First-principles data

Task: estimate the r2SCAN result for BaZrWO₆ (space group P-31c).
Answer: dimensionless Fröhlich coupling strength for electrons 4.91, electron polaron binding energy 325 meV, polaron-renormalized electron effective mass 9.1 mₑ, dimensionless Fröhlich hole–phonon coupling constant 3.63, hole polaron binding energy 232 meV and h⁺ polaron eff. mass 2.8 mₑ

Task: estimate the r2SCAN result for NaNO (space group P2₁/c).
Answer: dimensionless Fröhlich coupling strength for electrons 13.8, dimensionless Fröhlich hole–phonon coupling constant 11.8 and effective LO phonon energy ħω_LO 41 meV

Task: estimate the r2SCAN result for Ca₂TaWN₅ (space group Cmc2₁).
Answer: dimensionless Fröhlich coupling strength for electrons 2.35, electron polaron binding energy 141 meV, polaron-renormalized electron effective mass 2.8 mₑ, dimensionless Fröhlich hole–phonon coupling constant 2.30, hole polaron binding energy 138 meV and h⁺ polaron eff. mass 2.8 mₑ

Q: What does r2SCAN give for Bi₂O₂(SO₄) (space group C2/c)?
A: The dimensionless Fröhlich coupling strength for electrons is 2.40, the electron polaron binding energy is 122 meV, the polaron-renormalized electron effective mass is 0.93 mₑ, the dimensionless Fröhlich hole–phonon coupling constant is 4.18, the hole polaron binding energy is 219 meV and the effective LO phonon energy ħω_LO is 50 meV.

Q: What does r2SCAN+rVV10 and r2SCAN give for PdN₂F₂ (space group C2/m)?
A: The dimensionless Fröhlich coupling strength for electrons is 3.01, the dimensionless Fröhlich hole–phonon coupling constant is 2.09, the hole polaron binding energy is 119 meV, the h⁺ polaron eff. mass is 5.3 mₑ and the effective LO phonon energy ħω_LO is 56 meV.

Task: estimate the r2SCAN result for Sr₂InNbO₆ (space group P2₁/c).
Answer: dimensionless Fröhlich coupling strength for electrons 2.99, electron polaron binding energy 217 meV, polaron-renormalized electron effective mass 2.3 mₑ and effective LO phonon energy ħω_LO 69 meV

Task: estimate the r2SCAN result for half-Heusler ZrRhBi.
Answer: dimensionless Fröhlich coupling strength for electrons 0.463, electron polaron binding energy 13 meV, polaron-renormalized electron effective mass 1.6 mₑ, dimensionless Fröhlich hole–phonon coupling constant 0.270, hole polaron binding energy 7.6 meV and h⁺ polaron eff. mass 0.58 mₑ

Task: estimate the r2SCAN result for Zr₂TiPt₄Sb₄ (space group I-42m).
Answer: dimensionless Fröhlich coupling strength for electrons 0.131, electron polaron binding energy 3.3 meV, polaron-renormalized electron effective mass 0.35 mₑ, dimensionless Fröhlich hole–phonon coupling constant 0.169, hole polaron binding energy 4.2 meV and h⁺ polaron eff. mass 0.50 mₑ

Task: estimate the r2SCAN result for Li₂MgSi (space group P-43m).
Answer: dimensionless Fröhlich coupling strength for electrons 0.470, electron polaron binding energy 18 meV, dimensionless Fröhlich hole–phonon coupling constant 0.331, hole polaron binding energy 13 meV, h⁺ polaron eff. mass 0.28 mₑ and effective LO phonon energy ħω_LO 38 meV

Q: What does r2SCAN+rVV10 and r2SCAN give for Mg₂ZnTe₃ (space group Cc)?
A: The dimensionless Fröhlich coupling strength for electrons is 0.452, the electron polaron binding energy is 14 meV, the polaron-renormalized electron effective mass is 0.19 mₑ, the dimensionless Fröhlich hole–phonon coupling constant is 0.957, the hole polaron binding energy is 30 meV and the effective LO phonon energy ħω_LO is 31 meV.

Q: What does r2SCAN give for YBiO₄ (space group P2/c)?
A: The dimensionless Fröhlich coupling strength for electrons is 1.49, the electron polaron binding energy is 77 meV, the polaron-renormalized electron effective mass is 0.53 mₑ, the dimensionless Fröhlich hole–phonon coupling constant is 4.04, the hole polaron binding energy is 219 meV and the h⁺ polaron eff. mass is 9.2 mₑ.

Task: estimate the r2SCAN result for PrZnSbO (space group P4/nmm).
Answer: dimensionless Fröhlich coupling strength for electrons 0.597, electron polaron binding energy 19 meV, polaron-renormalized electron effective mass 0.21 mₑ, dimensionless Fröhlich hole–phonon coupling constant 0.988, hole polaron binding energy 32 meV and h⁺ polaron eff. mass 0.42 mₑ